First-principles data

Within HISS, a V_O–N complex (2 N in place of 2 O next to the vacancy) near the a-SiO$_{2}$/a-InGaZnO$_{4}$ interface in model 2 (z = 3.2 Å into amorphous InGaZnO$_{4}$, with z = 0 at interface 1) (remark: one site in one model; a metastable level in HSE06; the glass itself may hold the carrier; involves a charge at which two N have bonded as N2 or its anion; a nearby site is lower; a lower state of another sort isn't counted; the defect moves or rebonds away from this site; includes a wider rearrangement of the stack; an unsure charge correction; the same calculation in HSE06 missed its lab check) is found to have a defect level (+5/+4) above E$_{V}$ of a-InGaZnO$_{4}$ of 2.83 eV.

the surface reaction Ru(CO)$_{5}$(a) → Ru(CO)$_{4}$(a) + CO(a) on Al-terminated RuAl(100) with H preadsorbed at 16.1 atoms nm⁻² (slab area 1.61 × 10⁻¹⁴ cm² per cell) was studied in optB88-vdW//rev-vdW-DF2 (remark: the same calculation in rev-vdW-DF2 missed its lab check on clean surfaces' barriers; any barrier to entering the layer is left out), where its transition-state energy referenced to the vapor-phase reactant equals -2.09 eV.

Within rev-vdW-DF2//r2SCAN+rVV10, the reaction SiH3(NiPr2) → SiH3* + NiPr2* (dissociative adsorption) on (2×1) oxygen-covered Mo(110) surface at half-monolayer coverage in threefold sites (slab model with a 1.12 nm² lateral cell) (remark: not checked against measurements) is found to have an adsorption energy prior to reaction, negative for binding of -0.54 eV, a reaction energy relative to the separated reactants of -0.08 eV and an E$_{rxn}$ at the most stable site found (product vs. separated reactants) of -1.16 eV.

The etch step (*Ge)(*GeH)2Ge(OH) + H2O(g) + NH3(g) → (*GeH)2Ge(OH)2 + *GeH + NH3(g) (H2O breaking the Ge-Ge back bond, with NH3 as the proton's relay) on Ge(110) with a single hydrogen atom chemisorbed on each first-layer germanium atom (simulation box with 1.36 nm² in-plane area) was studied in r2SCAN+rVV10 (remark: this method missed its lab check on barriers; a higher saddle may lie on the way; the saddle covers only a later part of the step; the saddle covers only part of the step), where its reverse activation energy relative to the adsorbed products equals 0.80 eV.

Within HSE06, In on Zr's site in monoclinic ZrO2 (space group P21/c) (charge 0, spin 1/2, about C1 symmetry, nucleus: O with 3 Zr at 2.18 to 2.30 Å and 1 In at 2.20 Å, 2.63 Å from the atom with the most spin) (remark: a lower, rearranged state exists) is found to have a ¹⁷O hyperfine coupling (A$_{xx}$ + A$_{yy}$ + A$_{zz}$)/3 of -1.46 MHz, a ¹⁷O anisotropic HFCC A$_{aniso}$ (A∥ = A$_{iso}$ + 2A_aniso) of -4.05 MHz, a ¹⁷O NQCC of -1.39 MHz, an asymmetry of the EFG tensor of 0.12, a N↑ − N↓ in the atom's Voronoi cell of 0.021 electrons and a p-orbital spin population in the atom's PAW sphere of 0.020 electrons.

The reaction Al(CH3)2* + H* → AlCH3* + CH4(g) (elimination from an adsorbed fragment; the group's CH3 leaves with the other site's H) at two bonded surface atoms (Al-H and N-Al(CH3)2) on otherwise clean AlN(10-10) surface (simulation box cross-sectional area: 1.23 nm2) was studied in RPBE//r2SCAN+rVV10 (remark: not checked against measurements; a higher saddle may lie on the way; the forward barrier counts from a state in which a bond has already changed; the saddle covers only a later part of the step; the surface rearranged as it relaxed), where its ΔE‡ from the start of the reaction path equals 2.09 eV.

the reaction N2H4* → NH2NH* + H* on Ru(0001) precovered with 11.8 F per nm² (1.02 nm² cell) was studied in harmonic transition-state theory on RPBE//rev-vdW-DF2 (remark: the barrier may be too high, as the path starts above the reactants' lowest state), where its log10 of the forward rate constant in s⁻¹ at 200 °C equals -9.9, its log10 of the forward rate constant in s⁻¹ at 300 °C equals -5.9, its log10 of the forward rate constant in s⁻¹ at 400 °C equals -3.0 and its lg(k$_{rev}$/s⁻¹) at 300 °C, site-normalised, unit coverages equals 3.0.

SiF$_{4}$/GaN(10-10), clean surface (intact molecule, surface coverage 1.01 nm^-2) was studied in r2SCAN+rVV10 (remark: partly dissociated, with a bond stretched by over 18%), where its surface distortion energy equals 0.61 eV, its distortion energy of the adsorbate, E$_{dist}$,ads equals 4.26 eV, its E$_{int}$ between the deformed adsorbate and surface equals -7.29 eV, its nonlocal correlation contribution to the adsorption energy (dispersion) equals -0.31 eV, its change in zero-point energy upon adsorption equals 0.01 eV and its highest-frequency harmonic mode of the adsorbate equals 1004 1/cm.